## Ru(0001) (clean surface), reaction RuCp2 → C10H9Ru* + H* (by C-H scission; RuCp2 = bis(cyclopentadienyl)ruthenium) at a full inhibitor layer of butanethiol (bound by BuSH → C4H9S* + ½ H2; 5.7 per nm²), less one molecule per cell,, 1.57 nm² surface unit cell
r2SCAN+rVV10 results
remark: an unconfirmed saddle
Bader partial charge on the reacting Ru atom in the transition-state structure: 0.12 e
Bader partial charge on the reacting C atom in the transition-state structure: -0.22 e
Bader partial charge on the reacting H atom in the transition-state structure: -0.03 e